Calculated properties

compound	system	method	remark	electric quadrupole coupling constant C_Q of the O-17 nucleus [MHz]
low-density a-InGaZnO$_4$ (ρ = 5.24 g/cm³)	O atom (bonded to 1 Ga and 3 Zn; 2.97 Å from the defect) at an O vacancy holding one H (charge -1; as H on metal; the missing O was bonded to 2 Ga and 1 Zn; nearest metals Ga at 1.8 Å, Ga at 1.9 Å, Zn at 2.4 Å, Zn at 3.1 Å and Zn at 3.3 Å)	HSE06 on r2SCAN geometries	such values missed their lab check; a learned potential made the glass; metals trap two of the electrons, and in HSE06 such forms are almost never as stable as charge +1	2.23